Task: estimate the PBEsol+D3 result for a (100) slab of Zn4STe3 in I-42m, tetragonal (film thickness 5.9 Å).
Answer: electron affinity 4.16 eV

Q: What does GGA-PBEsol give for MnCo2Ga8 in Cmmm?
A: The lattice constant a is 7.994 Å, the lattice constant b is 10.61 Å, the lattice constant c is 4.030 Å, the density is 7.100 g/cm³, the mean distance to the nearest neighbour is 2.388 Å and the shortest distance between two atoms is 2.357 Å.

Q: What does r2SCAN+D3(BJ) give for a nanosheet of PdGeSe4 in P2/m, monoclinic (1 monolayer)?
A: The calculated band gap is 0.57 eV.

Q: What does DD-PBE0 give for NaAgF4 in I4/mcm, tetragonal (remark: doubtful)?
A: The calculated widest gap near the Fermi level is 5.172 eV.

Task: estimate the SOGGA result for Cd2Ir2AlSn3 in Cm.
Answer: energy of formation -0.26 eV/atom

Task: estimate the HSE result for a (110) slab of Pt2Ni5Ga2 in C2/m, monoclinic (film thickness 6.8 Å).
Answer: work function 4.77 eV

Task: estimate the r²SCAN result for a (110) slab of FeCo4Ge in C2/m, monoclinic (film thickness 12.6 Å).
Answer: density of states within about 0.2 eV of the Fermi level 0.780 states/eV per atom, spin polarisation near the Fermi level -61.10 % and largest spin moment on one atom 2.810 μB

Q: What does PBEsol+DMFT give for a (010) slab of MnCoB2 in Pmc2_1, orthorhombic (film thickness 7.9 Å)?
A: The largest lasting moment of a d shell in the paramagnet is 3.521 μB and the largest instantaneous moment of a d shell is 3.689 μB.

Q: What does AM05 give for La2Pt4Al3Si in P-4m2?
A: The density of states within about 0.4 eV of the Fermi level is 0.610 states/eV per atom.

Q: What does r²SCAN give for a neutral Te interstitial in Zn5SSe3Te in Cm (30-atom cell)?
A: The largest shift of a host atom is 1.320 Å.

Task: estimate the r2SCAN+D3(BJ)+SOC result for a (110) slab of Cs3IrH6 in Fm-3m, cubic (film thickness 9.5 Å).
Answer: surface energy 0.44 J/m2

Q: What does SCAN+rVV10 give for a Ta_V center in HfTiV2Ge2 in I4mm, tetragonal (1 out of 10) (remark: doubtful: it includes the strain energy of another functional's geometry)?
A: The substitution energy is 0.22 eV.